Simulation summary

Task: estimate the PBEsol ΔSCF on r2SCAN+rVV10 geometries result for a Cl atom (bonded to Si of the surface) of reacted HfCl4 (split into Cl3Hf (on O) and Cl (on Si)) on dehydrated a-SiO₂ surface carrying free OH groups (1.4 per nm²) alongside strained, exposed Si atoms (coverage = 0.69/nm2) (remark: not checked against measurements; one small patch, and a learned potential made the glass; the surface is metastable, as it has a lower form; other products may be lower).
Answer: Cl 2p3/2 core-level shift with respect to Hf-bound Cl in gaseous HfCl₄ -0.17 eV

Task: estimate the rev-vdW-DF2 result for CFC(O)O adsorbed on Rh(211).
Answer: net charge of the adsorbed species by Bader analysis -0.85 e, ΔΦ (after minus before adsorption) at one adsorbate per 1.07 nm² 0.35 eV and largest harmonic frequency of the adsorbed species 1384 cm-1

Task: estimate the DFT-r2SCAN result for wurtzite GaN co-doped with Be (8.33% of cation sites) and Si (8.33% of cation sites) (zero stress, one Ga₄₀Be₄Si₄N₄₈ special quasirandom structure (SQS)) (remark: not checked against measurements).
Answer: piezoelectrically stiffened longitudinal sound velocity along the c axis 8.36 km/s

Task: estimate the r2SCAN-D4//ωB97X-D3(BJ) result for the gas-phase ion-pair formation e⁻ + InMe(iBu) → In(iBu)⁺ + CH3⁻ + e⁻ (remark: not checked against measurements).
Answer: thermodynamic threshold energy at 0 K 7.90 eV

Q: What does DFT-r2SCAN give for one H atom captured by the Ti monovacancy in TiAl (titanium aluminide) in P4/mmm (H coordinated by 3 Ti and 2 Al) (remark: run without spin, though r2SCAN would give the crystal moments)?
A: The ħω_min of the three H normal modes (frozen host) is 54 meV, the H vibrational energy ħω (middle of three modes, frozen host lattice) is 129 meV and the ħω_max of the three H modes (fixed host) is 162 meV.

Task: estimate the rev-vdW-DF2 result for the band of the Si-H stretch of SiH bonded to three Si (one mode per cell) at the reacting site after the step SiHCl3(g) → SiCl3* + H* (at the two atoms of one dimer (bare Si and bare Si)) on silicon (001) (clean, 2x1 reconstruction) (slab model with a cell area of 2.4 nm²) (remark: not checked against measurements; the product may have lower forms).
Answer: per-cell infrared absorption intensity for light polarized normal to the surface 8.4 km/mol

Task: estimate the CCSD(T)//ωB97X-D3(BJ) result for the gas-phase dissociative electron attachment e⁻ + AlHI → AlH + I⁻ (remark: not checked against measurements).
Answer: thermodynamic threshold energy at 0 K -0.83 eV

Q: What does rev-vdW-DF2 give for an ordered monolayer of the aminosilane C10H17NSi (O-H* + R-SiMe2(NMe2) → O-SiMe2R* + HNMe2, R = phenyl) on hydroxyl-covered (0001) plane of α-phase Al₂O₃ with 15.3 × 10¹⁴ bridging OH groups per cm² (3.41 molecules per square nanometre, with 2 in the computational cell) (remark: this kind of calculation missed its lab check; such changes were mostly too negative; includes a rearrangement of the surface)?
A: The WF shift vs. uncoated substrate (flat-band vacuum-level step) is 1.03 eV.

Q: What does r2SCAN+rVV10 give for a freestanding (001)-oriented Hf₀.₅Zr₀.₅O₂ thin film 4 cation layers thick, cut from the ferroelectric orthorhombic Pca2_1 phase (c-axis polarization, alternating hafnium and zirconium planes, uptake of 2 H₂O per face, negative face gaining 1 H⁺ from the positive face, both per 26 Å² cell) (remark: not checked against measurements)?
A: The surface stress along the 5.04 Å cell edge (tensile positive) is 0.10 N/m, the tension-positive surface stress at right angles to the cell's 5.04 Å side is -1.32 N/m and the absolute in-plane shear surface stress parallel to the 5.04 Å cell edge is 1.01 N/m.

Task: estimate the transition-state theory on optB88-vdW//r2SCAN+rVV10 result for the reaction N-H* + Hf(NMe2)4 → N-Hf(NMe2)3* + HNMe2 (Hf(NMe2)4 = tetrakis(dimethylamido)hafnium) at a full inhibitor layer of acetylacetone (enol) (bound by Hacac + NH2* → C5H7O2* + NH3; 3.4 per nm²) on a-Si₃N₄ surface bearing 4.3 NH₂ groups and 4.3 NH groups per nm² (A = 1.16 nm², P = 10 Pa) (remark: not checked against measurements; from a constrained structure, not a true saddle; its edge-sharing tetrahedra may be unusually reactive; one patch of a glass that a learned potential made; the slab has a lower form; with estimated vibrations).
Answer: lg(k/s⁻¹) for the reaction starting from the adsorbed state, 250 °C -44.2

Q: What does DFT-r2SCAN give for the 13 O atoms (those within 4 Å of the defect) at an O vacancy holding one H (charge -1; as H on metal; the missing O was bonded to 1 In, 1 Ga and 2 Zn; nearest metals Ga at 1.7 Å, Zn at 2.0 Å, Zn at 2.4 Å, In at 3.1 Å and Ga at 3.2 Å) in amorphous InGaZnO₄ (a-InGaZnO₄) (remark: not checked against measurements; a learned potential made the glass; it may ionize in a larger cell; metals trap two of the electrons, and in HSE06 such forms are almost never as stable as charge +1; without the cell's charged background, about 0.2 eV higher per unit of positive charge)?
A: The average O 1s XPS binding-energy shift (initial-state approximation, referenced to the same atoms without the defect) is -0.08 eV.

Task: estimate the transition-state theory on r2SCAN-D4//PBE0-D3(BJ) with Lindemann falloff result for the gas-phase reaction Rh(EtCp)(chd) → Rh(cyclo[CH2CHCHCHCHCH]) + cyclo[C(CH2CH3)CHCH2CHCH] (chd: 1,3-cyclohexadiene) (remark: the same calculation in ωB97M-V missed its lab check on main-group rates; the saddle lies below the separated products; a ground state's spin is unsure; a bond opens before this saddle, over an unknown barrier).
Answer: log k upper limit (base 10, k in s⁻¹) at 300 °C and 100 Pa N₂ -11.9

Task: estimate the r2SCAN+rVV10 result for CH3F adsorbed on bare Ru(0001) (coverage 0.99 per nm², intact).
Answer: E_def,surf 0.02 eV, adsorbate deformation energy 0.01 eV, interaction term of the adsorption energy, with adsorbate and surface in their deformed geometries -0.45 eV, nonlocal dispersion component of E_ads -0.20 eV, adsorption ΔZPE 0.02 eV and highest adsorbate harmonic frequency 3145 cm-1

Task: estimate the PBE0-D3(BJ)//ωB97X-D3(BJ) result for gaseous GaMeBr (name: bromo(methyl)gallium) (remark: not checked against measurements).
Answer: vertical IP 7.97 eV, ionization energy (adiabatic) 6.88 eV, vertical electron affinity (VEA) 1.36 eV, adiabatic EA 1.87 eV and VDE (anion) 2.25 eV

Task: estimate the ωB97M-V//ωB97X-D3(BJ) result for the gas-phase dissociation RuCpH⁻ → RuCp⁻ + H (remark: not checked against measurements; a ground state's spin is unsure).
Answer: dissociation energy (T = 0 K) 3.24 eV

Task: estimate the ωB97M-V//ωB97X-D3(BJ) result for the gas-phase electron-impact dissociative ionization InH₂(NH₂) + e⁻ → H⁺ + InH(NH₂) + 2e⁻ (remark: not checked against measurements).
Answer: thermodynamic threshold energy at 0 K 16.55 eV